DFT results

With WC, we obtain for the (11-20) surface of NbVN2 (P3m1) (7.7 Å film) a work function φ of 3.71 eV.
With PBEsol, we obtain for Al2Ga2PtZn (010) (R3m) (film 4.2 angstroms in thickness) a work function φ of 4.40 eV.
Calculations on CsO4Se (001) (I41/amd) (film 10.9 angstroms in thickness) with r2SCAN yield a work function φ of 7.74 eV.
With PBEsol, we obtain for C4Nb3Zr (11-20) (R-3m) (film 6.4 angstroms in thickness) a work function φ of 3.87 eV.
With PBE, we obtain for a (100) slab of NaFeAs (sodium iron arsenide) (film thickness ~14 Å, plane indexed on the ordered lattice, Pb replacing the outermost As atoms) (remark: doubtful: the cells may be in different spin or electronic states, so their differences needn't come from the stated change) a work function φ of 3.54 eV.
Calculations on Ag3Pd (111) (Pm-3m) (film 7.1 angstroms in thickness) with PBE yield a work function φ of 4.60 eV.
Calculations on Mo2W (100) (Fmmm) (film 4.7 angstroms in thickness) with WC yield a work function φ of 3.67 eV.
With PBEsol, we obtain for AsNbPTa (100) (Imm2) (film 5.0 angstroms in thickness) a work function φ of 4.71 eV.